Within transition-state theory on r2SCAN+rVV10, the reaction MoO2Br2 → MoO2Br* + Br* (opening one of the surface's Si-Si bonds) on H-capped silicon (100)-(2×1) surface, one H on each atom of the dimers (1.18 nm² cell, gas at 10 Pa) (remark: this method missed its lab check on sticking probabilities; a lower path may exist; with estimated vibrations) is found to have a log10 of the prefactor of the reaction from the adsorbed state in s⁻¹ (250 °C) of 12.2 and a log10 of the rate constant of the reaction from the adsorbed state in s⁻¹ (250 °C) of -5.5.